DFT results

We ran r2SCAN+rVV10 with HSE06 band edges on Ba2ZrO4(001) (I4/mmm) covered by Ba2PbO4(001) (I4/mmm) and found that its valence band offset (Ba2PbO4 relative to Ba2ZrO4) is 0.0853 eV and its conduction band offset (Ba2PbO4 relative to Ba2ZrO4) is -2.12 eV.
When Fm-3m CaF2(110) on P4/nmm SrTiN2(001), fit 2 is calculated with r2SCAN+rVV10 with HSE06 band edges, the valence band offset (CaF2 relative to SrTiN2) is -5.22 eV and the conduction band offset (CaF2 relative to SrTiN2) is 2.35 eV.
We ran r2SCAN+rVV10 with HSE06 band edges on BaI2(101) (Pnma) covered by ZrO2(110) (Pca21) and found that its valence band offset (ZrO2 relative to BaI2) is -1.60 eV and its conduction band offset (ZrO2 relative to BaI2) is -5.96e-05 eV.
We ran r2SCAN+rVV10 with HSE06 band edges on BaSnO3(100) (Pm-3m) covered by RbLuSe2(0001) (R-3m) and found that its valence band offset (RbLuSe2 relative to BaSnO3) is 2.48 eV and its conduction band offset (RbLuSe2 relative to BaSnO3) is 2.55 eV.
When AlGaN2(100) (Pmc21) [wurtzite (11-20)] covered by GaP(110) (F-43m) is calculated with r2SCAN+rVV10 with HSE06 band edges, the valence band offset (GaP relative to AlGaN2) is 1.57 eV and the conduction band offset (GaP relative to AlGaN2) is -0.607 eV.
When B(10-11) (R-3m) covered by SrO(100) (Fm-3m) is calculated with r2SCAN+rVV10 with HSE06 band edges, the valence band offset (SrO relative to B) is -4.11 eV and the conduction band offset (SrO relative to B) is -1.39 eV.
We ran r2SCAN+rVV10 with HSE06 band edges on ZnGa2O4(111) (Fd-3m) covered by Ba3MgNb2O9(0001) (P-3m1) and found that its valence band offset (Ba3MgNb2O9 relative to ZnGa2O4) is -0.274 eV and its conduction band offset (Ba3MgNb2O9 relative to ZnGa2O4) is -0.435 eV.
We ran r2SCAN+rVV10 with HSE06 band edges on Fm-3m BaF2(111) on P21/m PbTi3O7(100), fit 2 and found that its valence band offset (BaF2 relative to PbTi3O7) is -3.05 eV and its conduction band offset (BaF2 relative to PbTi3O7) is 2.49 eV.
We ran r2SCAN+rVV10 with HSE06 band edges on ZrO2(100) (P42/nmc) covered by SrGd2O4(001) (Pnma) (remark: 4f levels left out) and found that its valence band offset (SrGd2O4 relative to ZrO2) is 1.31 eV and its conduction band offset (SrGd2O4 relative to ZrO2) is 0.707 eV.
We ran r2SCAN+rVV10 with HSE06 band edges on GeSe(100) (Pnma) covered by Al2O3(01-12) (R-3c) and found that its valence band offset (Al2O3 relative to GeSe) is -3.41 eV and its conduction band offset (Al2O3 relative to GeSe) is 3.46 eV.
We ran r2SCAN+rVV10 with HSE06 band edges on Cmc21 BaZnF4(010) on P21/c SrBiO3(010) and found that its valence band offset (BaZnF4 relative to SrBiO3) is -3.82 eV and its conduction band offset (BaZnF4 relative to SrBiO3) is 2.26 eV.
We ran r2SCAN+rVV10 with HSE06 band edges on Rb2Te(111) (Fm-3m) covered by K2S(111) (Fm-3m) and found that its valence band offset (K2S relative to Rb2Te) is -0.494 eV and its conduction band offset (K2S relative to Rb2Te) is 0.340 eV.
We ran r2SCAN+rVV10 with HSE06 band edges on F-43m ZnSe(110) on Ibam SiSe2(110), fit 2 and found that its valence band offset (ZnSe relative to SiSe2) is 0.653 eV and its conduction band offset (ZnSe relative to SiSe2) is 0.338 eV.
We ran r2SCAN+rVV10 with HSE06 band edges on P63mc BeO(11-20) on Cmce KO(111) and found that its valence band offset (BeO relative to KO) is -4.92 eV and its conduction band offset (BeO relative to KO) is 0.439 eV.
We ran r2SCAN+rVV10 with HSE06 band edges on Te(10-10) (P3121) covered by CaTe(100) (Fm-3m) and found that its valence band offset (CaTe relative to Te) is -0.152 eV and its conduction band offset (CaTe relative to Te) is 1.46 eV.
When BaMoO4(001) (I41/a) covered by BaWO4(001) (I41/a) is calculated with r2SCAN+rVV10 with HSE06 band edges, the valence band offset (BaWO4 relative to BaMoO4) is -0.0297 eV and the conduction band offset (BaWO4 relative to BaMoO4) is 0.662 eV.